{"compound": "ZrO2(001) (monoclinic, hydroxylated, bridging OH at 7.5 nm⁻²)", "system": "surface Zr atom (bonded to 6 O, and to Cl of the adsorbate; 1.1 Å below the adsorbate-free surface's top heavy atom) beside the adsorbed product of the step O-H* + AlMe2Cl → O-AlMeCl* + CH4, surface coverage 0.93 nm⁻²", "method": "r2SCAN ΔSCF on r2SCAN+rVV10 geometries", "remark": "its lab check passed, but had no case like this; its calibration, in a metal, may not carry over; the product may have lower forms; less sure for a transition metal in a compound", "Zr 3d5/2 core ionization energy (relative to the vacuum level of the surface with no adsorbate, calibrated using one experimental peak) [eV]": 186.62}